{"formula": "SnGeSi6", "sg": "P3m1", "xc": "GFN1-xTB (tight binding)", "frequency of the lowest Γ-point optical mode (negative values denote imaginary frequencies) [1/cm]": 41.94}
{"formula": "CSc2", "sg": "I41/amd, tetragonal", "xc": "MACE-MPA-0 (machine-learned potential)", "V/N [Å^3/atom]": 17.2}
{"formula": "AuPbPr", "sg": "P63mc, hexagonal", "xc": "LDA (VWN)", "mean density of states in a window of roughly ±0.2 eV centred on EF [states/eV per atom]": 4.333, "spin polarization near EF [%]": 96.04, "maximum local spin moment [Bohr magnetons]": 2.106}
{"formula": "ScRh3B2", "sg": "P6/mmm", "xc": "r2SCAN", "remark": "without LO-TO splitting", "ω_max(Γ) [1/cm]": 637}
{"formula": "BCHf2", "sg": "P4/nmm, tetragonal", "xc": "GAM", "ΔEf [eV/atom]": -0.18}
{"formula": "AgAuRb2Te2", "sg": "C2/m, monoclinic", "xc": "r2SCAN+D4", "effective mass of electrons [mₑ]": 0.38}
{"formula": "AlHgIS", "sg": "P3m1, trigonal", "xc": "r2SCAN", "maximum zone-centre vibrational frequency of the computational cell [1/cm]": 448.3}
{"formula": "FeMn4", "sg": "I4/m", "case": "on the lattice of FeNi4", "xc": "PBEsol", "remark": "without LO-TO splitting", "ω_max(Γ) [1/cm]": 248}
{"formula": "Cu2Se3Zr", "sg": "C2/m, monoclinic", "xc": "r2SCAN", "directionally averaged hole effective mass (harmonic mean) [mₑ]": 0.504}
{"formula": "Cs3RbTe2", "sg": "P-4m2, tetragonal", "xc": "LDA", "K0 [GPa]": 14}
{"formula": "CuOSY", "sg": "P4/nmm, tetragonal", "xc": "LDA (VWN)", "effective mass of electrons [mₑ]": 0.31}
{"formula": "AuHf4N2Sn", "sg": "P-6m2, hexagonal", "xc": "PBEsol", "remark": "without LO-TO splitting", "ω_max(Γ) [1/cm]": 520}
{"formula": "CoPd3", "sg": "P4/mmm, tetragonal", "case": "biaxial ε∥ = +1%, (001) plane", "xc": "LDA", "V/N [Å^3/atom]": 13.4}
{"formula": "KMgP", "sg": "P4/nmm, tetragonal", "xc": "r2SCAN+rVV10", "V/N [Å^3/atom]": 24.5}
{"formula": "RbPbIrH6", "sg": "P3m1", "xc": "PBEsol+SOC", "directionally averaged hole effective mass (harmonic mean) [mₑ]": 1.415}
{"formula": "AlGe2InSr", "sg": "P3m1, trigonal", "xc": "r2SCAN+SOC", "V/N [Å^3/atom]": 25.0}